Relaxed structures from a DFT study of these cases:
- (1-ethyl-1,4-cyclohexadiene)(ethylbenzene)ruthenium adsorbed on amorphous Si3N4 with 4.3 F and 4.3 NH per nm²
- the reaction N-H* + Ru(PhEt)(Et-chd) → N-Ru(PhEt)(Et-chd·H)* (Ru(PhEt)(Et-chd) = (1-ethyl-1,4-cyclohexadiene)(ethylbenzene)ruthenium) on amorphous Si3N4 with 4.3 F and 4.3 NH per nm²
- the reaction Ru(PhEt)(Et-chd) → Ru(PhEt)* + Et-chd (Ru(PhEt)(Et-chd) = (1-ethyl-1,4-cyclohexadiene)(ethylbenzene)ruthenium) on amorphous Si3N4 with 4.3 F and 4.3 NH per nm²
- the reaction N-H* + Ru(PhEt)(Et-chd) → N-Ru(Et-chd)(PhEt·H)* (Ru(PhEt)(Et-chd) = (1-ethyl-1,4-cyclohexadiene)(ethylbenzene)ruthenium) on amorphous Si3N4 with 4.3 F and 4.3 NH per nm²

They can include metastable forms and reference structures, such as a clean host or a free molecule. Learned potentials proposed many of the starting structures, and made any amorphous part.

A slab (C16F5H40N41RuSi31), relaxed in r2SCAN+rVV10 with the first 39 atoms held:
134
Lattice="10.7284 0 0 0.5929 10.8538 0 0 0 32.5" pbc="T T F"
H 2.188 4.547 6
H 5.754 2.33 6.18
H 10.494 4.26 6.169
H 3.997 7.335 6.398
H 6.981 8.052 6.418
H 3.483 2.948 6.589
H 6.258 10.457 6.727
H 5.228 4.858 6.786
Si 1.007 4.578 6.898
H 1.956 8.568 7.009
H 10.335 1.802 7.178
N 3.734 6.919 7.282
Si 5.192 1.868 7.478
N 3.711 2.662 7.536
N 8.811 6.255 7.483
H 2.967 10.382 7.474
N 5.474 0.144 7.553
H 8.732 0.884 7.606
H 11.187 8.916 7.608
N 0.959 6.191 7.706
Si 7.428 7.49 7.714
N 8.138 0.096 7.828
Si 4.791 5.75 7.882
Si 2.231 7.385 7.867
N 10.335 8.554 8.019
N 1.193 3.546 8.276
Si 10.277 6.88 8.401
N 3.258 10.443 8.433
Si 10.619 2.415 8.501
N 6.178 6.616 8.522
Si 6.696 0.455 8.708
N 6.376 2.136 8.84
Si 2.89 3.427 8.774
Si 9.291 9.658 8.783
Si 8.696 4.95 8.914
N 7.897 8.588 8.904
N 9.094 3.269 8.985
N 3.942 4.813 9.137
N 2.371 7.853 9.543
Si 2.267 0.8 9.617
N 0.543 1.139 9.562
Si 3.481 9.264 9.641
Si 7.495 3.033 9.816
N 9.795 5.959 9.792
N 7.27 4.739 9.885
N 3.085 2.27 10.002
N 4.98 8.646 10.038
Si 6.639 8.917 10.038
Si 6.42 6.2 10.212
N 7.107 10.531 10.348
N 9.648 10.515 10.312
Si 3.927 5.095 10.826
N 3.422 10.568 10.812
Si 10.529 0.255 10.895
Si 1.955 7.072 11.109
N 7.055 7.58 11.07
N 5.007 6.293 11.237
N 2.301 5.34 11.288
N 7.787 2.444 11.419
Si 10.014 5.752 11.462
Si 8.433 10.325 11.514
Si 3.664 2.455 11.63
N 4.66 3.796 11.62
Si 4.687 7.943 11.645
N 0.959 9.678 11.626
N 11.097 7.052 11.748
N 10.495 4.109 11.833
N 3.022 8.002 12.139
N 4.748 1.263 12.219
Si 9.424 2.742 12.236
N 10.484 1.361 12.258
Si 1.429 4.243 12.345
Si 4.372 10.704 12.27
Si 10.636 8.566 12.444
N 8.958 8.857 12.368
Si 6.466 1.735 12.48
H 5.042 4.09 12.511
N 8.701 6.024 12.534
Si 7.917 7.515 12.508
N 2.216 2.712 12.57
N 5.264 9.269 12.634
N 7.387 0.38 12.89
Si 2.127 9.363 12.866
Si 1.275 1.402 13.214
H 8.598 5.391 13.315
N 2.927 10.844 13.319
H 5.444 9.097 13.618
F 6.307 2.764 13.686
F 8.971 3.05 13.732
F 1.399 4.93 13.788
F 7.043 7.598 13.836
H 7.965 10.738 13.768
N 0.856 8.789 13.885
H 4.305 4.676 14.246
H 3.002 6.76 14.556
H 0.938 8.124 14.641
F 0.801 1.796 14.67
C 4.7 5.453 14.89
C 3.935 6.636 15.088
H 3.493 2.702 15.428
H 6.538 4.375 15.354
H 9.006 6.192 15.493
C 5.949 5.263 15.551
C 4.358 7.572 16.046
H 3.514 0.298 16.098
H 4.98 2.309 16.285
H 8.682 7.732 16.295
H 3.764 8.453 16.26
C 3.897 2.418 16.407
H 1.841 4.268 16.393
C 6.388 6.202 16.503
C 8.863 6.669 16.465
C 3.297 1.075 16.835
C 5.551 7.319 16.788
H 2.212 1.149 16.928
Ru 4.276 5.527 17.023
H 9.792 6.561 17.028
C 7.696 6.024 17.22
C 2.479 4.357 17.268
C 3.604 3.506 17.405
H 7.892 4.957 17.353
H 5.846 8.009 17.571
H 3.701 0.755 17.798
H 1.249 5.836 18.237
H 7.619 6.462 18.218
C 1.988 5.08 18.505
H 5.159 2.892 18.761
C 4.199 3.415 18.8
C 3.287 5.739 18.923
C 4.411 4.889 19.071
H 1.535 4.427 19.271
H 3.28 6.728 19.369
H 3.567 2.893 19.538
H 5.28 5.218 19.631

A slab (C16F5H40N41RuSi31), relaxed in r2SCAN+rVV10 with the first 39 atoms held:
134
Lattice="10.7284 0 0 0.5929 10.8538 0 0 0 32.5" pbc="T T F"
H 2.188 4.547 6
H 5.754 2.33 6.18
H 10.494 4.26 6.169
H 3.997 7.335 6.398
H 6.981 8.052 6.418
H 3.483 2.948 6.589
H 6.258 10.457 6.727
H 5.228 4.858 6.786
Si 1.007 4.578 6.898
H 1.956 8.568 7.009
H 10.335 1.802 7.178
N 3.734 6.919 7.282
Si 5.192 1.868 7.478
N 3.711 2.662 7.536
N 8.811 6.255 7.483
H 2.967 10.382 7.474
N 5.474 0.144 7.553
H 8.732 0.884 7.606
H 11.187 8.916 7.608
N 0.959 6.191 7.706
Si 7.428 7.49 7.714
N 8.138 0.096 7.828
Si 4.791 5.75 7.882
Si 2.231 7.385 7.867
N 10.335 8.554 8.019
N 1.193 3.546 8.276
Si 10.277 6.88 8.401
N 3.258 10.443 8.433
Si 10.619 2.415 8.501
N 6.178 6.616 8.522
Si 6.696 0.455 8.708
N 6.376 2.136 8.84
Si 2.89 3.427 8.774
Si 9.291 9.658 8.783
Si 8.696 4.95 8.914
N 7.897 8.588 8.904
N 9.094 3.269 8.985
N 3.942 4.813 9.137
N 2.371 7.853 9.543
Si 2.272 0.801 9.616
N 0.549 1.143 9.561
Si 3.481 9.263 9.637
Si 7.494 3.032 9.816
N 9.788 5.966 9.792
N 7.27 4.739 9.886
N 3.093 2.27 10.001
N 4.979 8.642 10.032
Si 6.639 8.918 10.037
Si 6.418 6.198 10.213
N 7.107 10.532 10.344
N 9.65 10.524 10.304
Si 3.926 5.089 10.831
N 3.428 10.567 10.808
Si 10.533 0.253 10.888
Si 1.956 7.068 11.11
N 7.049 7.581 11.076
N 5.005 6.291 11.239
N 2.296 5.335 11.284
N 7.782 2.441 11.417
Si 10.01 5.753 11.459
Si 8.435 10.335 11.506
Si 3.659 2.456 11.634
Si 4.688 7.943 11.639
N 0.972 9.673 11.604
N 4.648 3.802 11.652
N 11.098 7.05 11.746
N 10.478 4.099 11.798
N 4.745 1.266 12.223
Si 9.414 2.737 12.226
N 3.026 7.991 12.152
N 10.475 1.351 12.256
Si 1.407 4.229 12.317
N 8.971 8.865 12.342
Si 4.372 10.708 12.267
Si 10.644 8.57 12.429
Si 6.463 1.74 12.489
N 8.705 6.032 12.542
Si 7.937 7.529 12.497
N 2.196 2.704 12.553
H 4.956 4.093 12.578
N 5.264 9.272 12.623
N 7.377 0.374 12.884
Si 2.129 9.363 12.862
Si 1.265 1.394 13.205
H 8.618 5.409 13.335
N 2.925 10.844 13.312
H 5.519 9.133 13.594
F 6.324 2.753 13.7
F 8.983 3.049 13.727
F 1.318 4.906 13.762
H 7.996 10.754 13.774
F 7.101 7.664 13.853
N 0.849 8.808 13.873
H 3.538 5.47 14.264
H 0.923 8.166 14.648
F 0.806 1.785 14.67
H 5.893 6.195 14.662
C 4.17 4.9 14.935
C 5.507 5.325 15.17
H 2.653 3.392 15.346
H 4.103 0.545 15.404
C 3.659 3.728 15.564
H 1.671 6.502 15.622
C 6.285 4.659 16.126
C 4.459 0.549 16.437
H 5.552 0.536 16.426
H 7.288 5.001 16.356
H 10.101 7.202 16.398
H 3.58 7.902 16.434
C 4.432 3.049 16.521
H 0.944 5.276 16.631
C 1.344 6.296 16.647
C 5.722 3.57 16.844
H 4.702 10.488 16.92
Ru 4.326 5.266 17.086
C 10.966 7.269 17.064
H 0.597 8.301 17.057
H 2.846 1.786 17.172
C 3.939 1.79 17.17
C 3.598 7.275 17.325
H 6.3 3.091 17.626
C 2.533 6.365 17.562
H 10.617 7.051 18.076
H 5.378 8.174 18.142
H 4.266 1.765 18.213
C 4.496 7.634 18.491
C 4.877 6.233 18.926
H 1.687 5.034 19.024
C 2.41 5.853 18.987
C 3.816 5.328 19.176
H 5.873 6.033 19.306
H 4.016 8.248 19.273
H 2.093 6.609 19.726
H 3.986 4.425 19.754

A slab (C16F5H40N41RuSi31), relaxed in r2SCAN+rVV10 with the first 39 atoms held:
134
Lattice="10.7284 0 0 0.5929 10.8538 0 0 0 32.5" pbc="T T F"
H 2.188 4.547 6
H 5.754 2.33 6.18
H 10.494 4.26 6.169
H 3.997 7.335 6.398
H 6.981 8.052 6.418
H 3.483 2.948 6.589
H 6.258 10.457 6.727
H 5.228 4.858 6.786
Si 1.007 4.578 6.898
H 1.956 8.568 7.009
H 10.335 1.802 7.178
N 3.734 6.919 7.282
Si 5.192 1.868 7.478
N 3.711 2.662 7.536
N 8.811 6.255 7.483
H 2.967 10.382 7.474
N 5.474 0.144 7.553
H 8.732 0.884 7.606
H 11.187 8.916 7.608
N 0.959 6.191 7.706
Si 7.428 7.49 7.714
N 8.138 0.096 7.828
Si 4.791 5.75 7.882
Si 2.231 7.385 7.867
N 10.335 8.554 8.019
N 1.193 3.546 8.276
Si 10.277 6.88 8.401
N 3.258 10.443 8.433
Si 10.619 2.415 8.501
N 6.178 6.616 8.522
Si 6.696 0.455 8.708
N 6.376 2.136 8.84
Si 2.89 3.427 8.774
Si 9.291 9.658 8.783
Si 8.696 4.95 8.914
N 7.897 8.588 8.904
N 9.094 3.269 8.985
N 3.942 4.813 9.137
N 2.371 7.853 9.543
Si 2.269 0.8 9.616
N 0.545 1.14 9.559
Si 3.482 9.263 9.638
Si 7.495 3.033 9.816
N 9.793 5.961 9.793
N 7.268 4.739 9.882
N 3.089 2.27 10.002
N 4.98 8.642 10.031
Si 6.64 8.916 10.038
Si 6.419 6.198 10.212
N 7.103 10.531 10.348
N 9.641 10.518 10.311
Si 3.922 5.098 10.826
N 3.43 10.568 10.809
Si 10.528 0.251 10.886
Si 1.95 7.075 11.111
N 7.055 7.578 11.07
N 5.006 6.293 11.239
N 2.294 5.342 11.281
N 7.786 2.449 11.42
Si 10.013 5.754 11.461
Si 8.426 10.328 11.516
Si 3.66 2.456 11.632
N 4.643 3.806 11.644
Si 4.687 7.944 11.637
N 0.967 9.668 11.589
N 10.492 4.107 11.822
N 11.094 7.054 11.753
N 3.025 7.998 12.147
N 4.751 1.27 12.223
Si 9.423 2.739 12.229
N 10.481 1.353 12.252
Si 1.424 4.236 12.33
Si 4.377 10.709 12.266
Si 10.634 8.576 12.441
N 8.951 8.859 12.37
Si 6.468 1.749 12.49
N 8.694 6.015 12.528
Si 7.917 7.51 12.51
N 2.207 2.706 12.563
H 4.991 4.095 12.552
N 5.27 9.272 12.622
N 7.381 0.384 12.89
Si 2.122 9.372 12.851
Si 1.269 1.396 13.207
H 8.651 5.425 13.35
N 2.931 10.846 13.312
H 5.509 9.118 13.594
F 6.314 2.776 13.696
F 8.986 3.037 13.731
F 1.393 4.915 13.776
F 7.031 7.562 13.838
H 8.001 10.763 13.78
N 0.847 8.835 13.866
H 2.899 6.773 14.56
F 0.803 1.781 14.67
H 0.907 8.251 14.7
H 10.221 6.28 14.994
H 9.542 8.669 15.423
C 2.941 6.852 15.641
H 3.05 9.026 15.667
H 10.855 4.094 15.926
H 2.682 4.726 15.948
C 10.104 6.657 16.008
H 8.332 3.98 16.121
C 9.437 7.993 16.274
C 3.005 8.115 16.258
C 2.82 5.685 16.43
H 8.362 7.925 16.513
H 9.112 2.498 16.673
C 8.993 3.563 16.883
C 10.35 4.273 16.878
C 10.197 5.752 17.098
Ru 1.203 7.05 17.108
C 10.309 8.448 17.426
H 10.575 9.495 17.532
H 4.999 10.122 17.467
H 0.255 3.841 17.662
C 3.002 8.22 17.683
H 2.509 10.286 17.743
C 2.889 5.769 17.85
H 8.498 3.667 17.851
C 3.087 9.57 18.333
C 9.635 6.258 18.416
H 8.535 6.361 18.441
H 2.841 4.871 18.452
C 3.014 7.031 18.458
C 10.4 7.558 18.523
C 4.535 10.05 18.453
H 3.993 0.179 18.923
H 5.129 9.354 19.048
H 9.919 5.577 19.223
H 2.624 9.527 19.323
H 3.026 7.11 19.54
H 10.743 7.909 19.491

A slab (C16F5H40N41RuSi31), relaxed in r2SCAN+rVV10 with the first 39 atoms held:
134
Lattice="10.7284 0 0 0.5929 10.8538 0 0 0 32.5" pbc="T T F"
H 2.188 4.547 6
H 5.754 2.33 6.18
H 10.494 4.26 6.169
H 3.997 7.335 6.398
H 6.981 8.052 6.418
H 3.483 2.948 6.589
H 6.258 10.457 6.727
H 5.228 4.858 6.786
Si 1.007 4.578 6.898
H 1.956 8.568 7.009
H 10.335 1.802 7.178
N 3.734 6.919 7.282
Si 5.192 1.868 7.478
N 3.711 2.662 7.536
N 8.811 6.255 7.483
H 2.967 10.382 7.474
N 5.474 0.144 7.553
H 8.732 0.884 7.606
H 11.187 8.916 7.608
N 0.959 6.191 7.706
Si 7.428 7.49 7.714
N 8.138 0.096 7.828
Si 4.791 5.75 7.882
Si 2.231 7.385 7.867
N 10.335 8.554 8.019
N 1.193 3.546 8.276
Si 10.277 6.88 8.401
N 3.258 10.443 8.433
Si 10.619 2.415 8.501
N 6.178 6.616 8.522
Si 6.696 0.455 8.708
N 6.376 2.136 8.84
Si 2.89 3.427 8.774
Si 9.291 9.658 8.783
Si 8.696 4.95 8.914
N 7.897 8.588 8.904
N 9.094 3.269 8.985
N 3.942 4.813 9.137
N 2.371 7.853 9.543
Si 2.267 0.8 9.616
N 0.544 1.139 9.561
Si 3.482 9.263 9.639
Si 7.495 3.033 9.815
N 9.791 5.961 9.792
N 7.269 4.739 9.882
N 3.087 2.269 10.002
N 4.98 8.642 10.035
Si 6.64 8.916 10.039
Si 6.419 6.198 10.211
N 7.106 10.531 10.348
N 9.647 10.514 10.312
Si 3.923 5.096 10.827
N 3.425 10.568 10.81
Si 10.529 0.254 10.893
Si 1.955 7.07 11.111
N 7.06 7.576 11.068
N 5.008 6.292 11.238
N 2.295 5.339 11.28
N 7.785 2.448 11.418
Si 10.014 5.751 11.459
Si 8.43 10.329 11.516
Si 3.655 2.457 11.631
N 4.646 3.802 11.641
Si 4.684 7.942 11.642
N 0.962 9.678 11.622
N 11.095 7.054 11.741
N 10.491 4.106 11.821
N 3.024 7.997 12.146
N 4.744 1.271 12.227
Si 9.422 2.742 12.231
N 10.481 1.357 12.256
Si 1.423 4.244 12.341
Si 4.371 10.708 12.268
Si 10.638 8.566 12.44
N 8.958 8.862 12.371
Si 6.465 1.748 12.483
N 8.704 6.021 12.537
Si 7.927 7.514 12.502
N 2.204 2.71 12.567
H 4.964 4.101 12.557
N 5.268 9.273 12.621
N 7.377 0.383 12.888
Si 2.127 9.359 12.866
Si 1.269 1.399 13.211
N 2.926 10.843 13.317
H 8.678 5.446 13.371
H 5.503 9.124 13.595
F 6.318 2.775 13.692
F 8.98 3.03 13.733
F 1.365 4.945 13.771
F 7.047 7.586 13.834
H 8.004 10.77 13.781
N 0.855 8.782 13.88
H 5.58 5.31 14.216
H 0.966 8.092 14.611
F 0.806 1.786 14.674
H 4.034 3.392 14.727
C 4.818 5.408 14.983
H 7.794 4.782 15.177
C 3.955 4.321 15.278
H 10.245 5.3 15.498
H 5.367 7.466 15.452
C 4.714 6.638 15.698
H 2.868 9.251 15.946
H 8.015 6.339 15.981
C 8.143 5.258 16.101
H 6.841 2.845 16.334
C 9.623 4.934 16.319
H 9.776 3.856 16.391
C 3.064 4.418 16.358
H 2.417 3.588 16.612
C 3.806 6.757 16.77
H 1.648 8.489 16.971
C 2.629 8.968 16.973
Ru 5.13 4.939 17.107
C 3.024 5.622 17.121
C 6.709 3.472 17.211
C 7.284 4.768 17.234
H 9.988 5.391 17.242
C 3.694 8.035 17.55
H 4.665 8.537 17.554
H 2.551 9.887 17.557
H 2.373 5.682 17.986
H 5.692 1.963 18.364
C 6.28 2.867 18.531
H 7.678 6.468 18.492
C 7.403 5.416 18.602
H 3.455 7.8 18.59
C 5.392 3.992 19.021
C 5.964 5.289 19.053
H 7.11 2.605 19.21
H 8.144 4.948 19.274
H 4.492 3.772 19.586
H 5.51 6.076 19.649

A slab (C16F5H40N41RuSi31), relaxed in r2SCAN+rVV10 with the first 39 atoms held:
134
Lattice="10.7284 0 0 0.5929 10.8538 0 0 0 32.5" pbc="T T F"
H 2.188 4.547 6
H 5.754 2.33 6.18
H 10.494 4.26 6.169
H 3.997 7.335 6.398
H 6.981 8.052 6.418
H 3.483 2.948 6.589
H 6.258 10.457 6.727
H 5.228 4.858 6.786
Si 1.007 4.578 6.898
H 1.956 8.568 7.009
H 10.335 1.802 7.178
N 3.734 6.919 7.282
Si 5.192 1.868 7.478
N 3.711 2.662 7.536
N 8.811 6.255 7.483
H 2.967 10.382 7.474
N 5.474 0.144 7.553
H 8.732 0.884 7.606
H 11.187 8.916 7.608
N 0.959 6.191 7.706
Si 7.428 7.49 7.714
N 8.138 0.096 7.828
Si 4.791 5.75 7.882
Si 2.231 7.385 7.867
N 10.335 8.554 8.019
N 1.193 3.546 8.276
Si 10.277 6.88 8.401
N 3.258 10.443 8.433
Si 10.619 2.415 8.501
N 6.178 6.616 8.522
Si 6.696 0.455 8.708
N 6.376 2.136 8.84
Si 2.89 3.427 8.774
Si 9.291 9.658 8.783
Si 8.696 4.95 8.914
N 7.897 8.588 8.904
N 9.094 3.269 8.985
N 3.942 4.813 9.137
N 2.371 7.853 9.543
Si 2.267 0.799 9.616
N 0.543 1.137 9.559
Si 3.483 9.263 9.637
Si 7.495 3.033 9.817
N 9.795 5.959 9.792
N 7.269 4.739 9.883
N 3.085 2.27 10.003
N 4.98 8.641 10.029
Si 6.64 8.917 10.037
Si 6.419 6.199 10.211
N 7.105 10.531 10.346
N 9.644 10.51 10.314
Si 3.924 5.099 10.827
N 3.422 10.566 10.81
Si 10.525 0.254 10.89
Si 1.955 7.074 11.111
N 7.061 7.577 11.064
N 5.008 6.295 11.239
N 2.296 5.343 11.282
N 7.786 2.45 11.422
Si 10.018 5.754 11.46
Si 8.426 10.327 11.519
Si 3.66 2.458 11.631
N 4.645 3.806 11.642
Si 4.689 7.948 11.64
N 0.956 9.681 11.627
N 11.096 7.057 11.748
N 10.497 4.111 11.832
N 3.025 7.998 12.149
N 4.749 1.27 12.217
N 10.479 1.361 12.249
Si 9.421 2.745 12.233
Si 1.429 4.247 12.345
Si 4.379 10.706 12.266
Si 10.633 8.569 12.447
N 8.951 8.857 12.379
Si 6.467 1.744 12.49
N 8.706 6.021 12.533
Si 7.917 7.509 12.504
N 2.21 2.712 12.568
H 4.991 4.094 12.55
N 5.275 9.273 12.615
N 7.386 0.386 12.892
Si 2.129 9.363 12.862
Si 1.269 1.4 13.195
H 8.633 5.406 13.332
N 2.925 10.848 13.313
H 5.486 9.149 13.603
F 6.306 2.771 13.697
F 8.978 3.044 13.733
F 1.405 4.934 13.787
F 7.021 7.544 13.825
H 7.938 10.734 13.766
N 0.862 8.786 13.888
H 0.974 8.083 14.604
F 0.785 1.788 14.655
H 4.986 0.374 14.961
H 3.992 9.309 15.448
H 7.856 9.516 15.596
C 5.84 10.459 15.684
C 4.947 9.381 15.964
H 7.226 0.379 16.063
H 6.238 7.577 16.099
C 7.277 10.287 16.141
H 2.427 1.657 16.313
H 1.616 10.637 16.259
C 5.524 8.179 16.683
H 4.721 7.513 17.011
H 0.544 8.6 17.087
C 2.818 1.354 17.275
H 4.351 2.901 17.31
H 2.296 8.441 17.326
C 1.57 10.48 17.339
C 1.404 8.995 17.631
C 7.012 9.955 17.597
Ru 4.992 10.717 17.622
H 0.087 0.17 17.677
C 3.922 2.057 17.837
C 6.122 8.889 17.887
C 2.186 0.276 17.958
H 6.813 6.268 18.41
H 7.687 10.321 18.366
H 1.234 8.796 18.69
H 8.121 7.306 18.978
C 4.456 1.63 19.062
C 7.1 6.981 19.187
C 6.146 8.179 19.21
C 3.354 10.683 19.165
H 5.32 2.125 19.487
H 5.137 7.836 19.461
C 3.918 0.479 19.689
H 2.937 9.835 19.691
H 6.451 8.877 19.996
H 7.098 6.453 20.143
H 4.373 0.102 20.597

A slab (C16F5H40N41RuSi31), relaxed in r2SCAN+rVV10 with the first 39 atoms held:
134
Lattice="10.7284 0 0 0.5929 10.8538 0 0 0 32.5" pbc="T T F"
H 2.188 4.547 6
H 5.754 2.33 6.18
H 10.494 4.26 6.169
H 3.997 7.335 6.398
H 6.981 8.052 6.418
H 3.483 2.948 6.589
H 6.258 10.457 6.727
H 5.228 4.858 6.786
Si 1.007 4.578 6.898
H 1.956 8.568 7.009
H 10.335 1.802 7.178
N 3.734 6.919 7.282
Si 5.192 1.868 7.478
N 3.711 2.662 7.536
N 8.811 6.255 7.483
H 2.967 10.382 7.474
N 5.474 0.144 7.553
H 8.732 0.884 7.606
H 11.187 8.916 7.608
N 0.959 6.191 7.706
Si 7.428 7.49 7.714
N 8.138 0.096 7.828
Si 4.791 5.75 7.882
Si 2.231 7.385 7.867
N 10.335 8.554 8.019
N 1.193 3.546 8.276
Si 10.277 6.88 8.401
N 3.258 10.443 8.433
Si 10.619 2.415 8.501
N 6.178 6.616 8.522
Si 6.696 0.455 8.708
N 6.376 2.136 8.84
Si 2.89 3.427 8.774
Si 9.291 9.658 8.783
Si 8.696 4.95 8.914
N 7.897 8.588 8.904
N 9.094 3.269 8.985
N 3.942 4.813 9.137
N 2.371 7.853 9.543
Si 2.269 0.8 9.616
N 0.545 1.14 9.561
Si 3.482 9.263 9.638
Si 7.496 3.032 9.816
N 9.791 5.963 9.793
N 7.268 4.738 9.884
N 3.089 2.27 10.002
N 4.978 8.639 10.036
Si 6.639 8.915 10.038
Si 6.418 6.198 10.212
N 7.104 10.53 10.346
N 9.646 10.516 10.31
Si 3.923 5.097 10.827
N 3.429 10.567 10.807
Si 10.53 0.252 10.891
Si 1.951 7.075 11.112
N 7.059 7.575 11.068
N 5.007 6.293 11.244
N 2.294 5.34 11.274
N 7.786 2.443 11.417
Si 10.012 5.754 11.462
Si 8.43 10.326 11.512
Si 3.66 2.455 11.631
N 4.645 3.804 11.642
Si 4.68 7.945 11.644
N 0.966 9.672 11.607
N 10.488 4.104 11.813
N 11.094 7.054 11.752
N 4.748 1.267 12.222
Si 9.42 2.74 12.23
N 3.02 7.996 12.154
N 10.48 1.356 12.255
Si 1.42 4.236 12.319
Si 4.371 10.707 12.268
Si 10.634 8.573 12.438
N 8.955 8.858 12.362
Si 6.469 1.738 12.485
N 8.701 6.02 12.541
Si 7.923 7.513 12.503
N 2.207 2.709 12.563
H 5.001 4.085 12.55
N 5.268 9.272 12.623
N 7.382 0.376 12.886
Si 2.121 9.367 12.87
Si 1.269 1.399 13.208
H 8.643 5.415 13.35
N 2.924 10.849 13.309
H 5.499 9.121 13.598
F 6.326 2.758 13.692
F 8.983 3.048 13.729
F 1.378 4.927 13.758
F 7.048 7.591 13.839
H 8.002 10.759 13.778
N 0.833 8.826 13.879
H 5.531 5.613 14.162
F 0.806 1.793 14.669
H 3.692 3.974 14.709
H 0.925 8.193 14.662
H 2.422 6.753 14.908
C 5.442 5.199 15.16
H 4.121 1.32 15.35
H 3.826 8.778 15.285
C 4.411 4.263 15.47
H 10.37 6.422 15.682
C 2.658 7.076 15.917
H 1.343 4.658 16.025
H 7.114 6.312 15.961
C 6.345 5.579 16.167
C 3.272 8.441 16.168
C 3.888 1.216 16.413
H 2.558 9.246 16.426
H 3.152 0.417 16.516
H 2.401 2.769 16.467
H 9.662 5.054 16.549
C 10.398 5.859 16.621
C 4.322 3.649 16.748
H 4.802 0.92 16.932
C 1.075 5.301 16.863
Ru 4.212 5.957 16.851
C 3.343 2.536 16.968
C 2.102 6.386 17.032
C 4.235 8.058 17.272
H 5.207 8.538 17.34
H 10.088 6.533 17.424
C 6.158 5.104 17.486
C 5.167 4.117 17.771
H 1.068 4.671 17.759
H 3.127 2.437 18.034
H 6.798 5.468 18.28
C 2.198 7.117 18.36
C 3.687 7.379 18.389
H 1.568 8.021 18.44
H 5.079 3.709 18.771
H 1.91 6.445 19.172
H 4.232 7.331 19.325

A slab (C8F5H28N41RuSi31), relaxed in r2SCAN+rVV10 with the first 39 atoms held:
114
Lattice="10.7284 0 0 0.5929 10.8538 0 0 0 32.5" pbc="T T F"
H 2.188 4.547 6
H 5.754 2.33 6.18
H 10.494 4.261 6.169
H 3.997 7.335 6.398
H 6.981 8.052 6.418
H 3.483 2.948 6.589
H 6.258 10.457 6.727
H 5.228 4.859 6.786
Si 1.007 4.577 6.898
H 1.956 8.568 7.009
H 10.335 1.802 7.179
N 3.734 6.919 7.282
Si 5.192 1.868 7.478
N 3.711 2.662 7.536
N 8.811 6.255 7.483
H 2.967 10.382 7.474
N 5.474 0.144 7.553
H 8.732 0.884 7.606
H 11.187 8.916 7.608
N 0.959 6.191 7.706
Si 7.428 7.49 7.714
N 8.138 0.096 7.828
Si 4.791 5.75 7.882
Si 2.231 7.385 7.867
N 10.335 8.554 8.019
N 1.193 3.546 8.275
Si 10.277 6.88 8.401
N 3.258 10.443 8.433
Si 10.619 2.415 8.501
N 6.178 6.616 8.522
Si 6.697 0.455 8.707
N 6.376 2.136 8.839
Si 2.889 3.427 8.774
Si 9.291 9.658 8.783
Si 8.696 4.95 8.914
N 7.897 8.588 8.904
N 9.094 3.269 8.985
N 3.942 4.813 9.137
N 2.371 7.853 9.543
Si 2.259 0.802 9.617
N 0.538 1.132 9.576
Si 3.471 9.271 9.651
Si 7.492 3.035 9.812
N 9.788 5.964 9.792
N 7.272 4.742 9.884
N 3.089 2.266 9.996
N 4.977 8.663 10.043
Si 6.64 8.923 10.037
Si 6.422 6.201 10.212
N 7.123 10.535 10.346
N 9.682 10.464 10.333
Si 3.918 5.1 10.823
N 3.391 10.575 10.825
Si 10.554 0.225 10.939
Si 1.936 7.06 11.084
N 7.047 7.59 11.078
N 2.276 5.333 11.243
N 5.013 6.288 11.23
N 7.77 2.45 11.415
Si 9.996 5.768 11.463
Si 8.44 10.322 11.522
Si 3.648 2.462 11.626
N 4.638 3.808 11.641
Si 4.683 7.937 11.634
N 11.081 7.068 11.736
N 10.471 4.126 11.831
N 0.982 9.698 11.792
N 3.024 7.926 12.111
N 4.732 1.266 12.215
Si 9.398 2.759 12.225
N 10.454 1.383 12.254
Si 1.411 4.265 12.32
Si 4.332 10.718 12.287
N 8.94 8.864 12.404
Si 6.449 1.742 12.477
N 2.192 2.742 12.541
H 4.983 4.095 12.55
N 8.691 6.037 12.545
Si 7.899 7.524 12.525
Si 10.627 8.565 12.483
N 5.214 9.271 12.653
N 7.379 0.391 12.888
Si 2.207 9.204 13.013
Si 1.234 1.457 13.189
N 2.296 0.068 13.333
H 8.603 5.4 13.325
H 5.27 9.084 13.65
F 6.292 2.765 13.69
F 8.946 3.065 13.724
F 1.396 4.975 13.756
H 7.946 10.742 13.762
F 7.005 7.559 13.851
N 0.793 8.572 13.982
H 0.915 7.667 14.423
F 0.762 1.928 14.632
Ru 2.379 9.761 15.188
H 9.518 0.382 15.857
H 5.102 9.029 16.061
H 3.914 0.605 16.23
H 9.808 9.54 16.23
C 4.111 9.331 16.38
H 3.288 7.307 16.532
C 3.781 10.71 16.527
C 3.102 8.366 16.659
C 9.847 10.543 16.659
C 1.815 8.831 17.049
H 8.853 10.8 17.032
C 1.945 0.285 17.092
H 1.753 1.343 17.219
H 1.013 8.108 17.154
C 1.532 10.21 17.344
C 10.883 10.621 17.785
H 10.331 0.789 18.17
H 10.569 9.981 18.617
